Within SCAN, SrAl2Sb2 (space group R-3m) (remark: doubtful: the gap is so narrow that the bands may be crossed or inverted) is found to have a calculated smallest direct gap of 0.661 eV.
ordered Ge$_{0.25}$Si$_{0.75}$O$_{2}$ (space group C2/m) was studied in optB88-vdW, where its calculated smallest direct gap equals 3.483 eV.